First-principles data

Crystal, System, Theory, Reaction entropy change ΔS at 298 K and a pressure of 1 bar [J/(mol K)], Reaction zero-point energy change ΔE_ZPE [kJ/mol]
gas-phase protolytic ligand exchange between In(CH3)3 and CH3CH(CH3)OH forming In(CH3CH(CH3)O)(CH3)2 and CH4, -, ωB97X-D3(BJ), -43.0, -0.2
gas-phase abstraction MoHCp(CO)3 + Cl → MoCp(CO)3 + HCl, -, ωB97X-D3(BJ), 36.9, -3.9
the gas-phase protolysis MoF5 + (CH3)3CNH2 → Mo((CH3)3CNH)F4 + HF, -, ωB97X-D3(BJ), -43.6, -5.6
gas-phase reaction Ir(C2H4)(acac) + CH3OH → IrH(C2H4)(CH3O)(acac), acac: acetylacetonate, ωB97X-D3(BJ), -173.1, 2.3
protolytic elimination of CH4 from Al(CH3)I2 + HI to form AlI3 in the gas phase, -, ωB97X-D3(BJ), -32.8, 12.3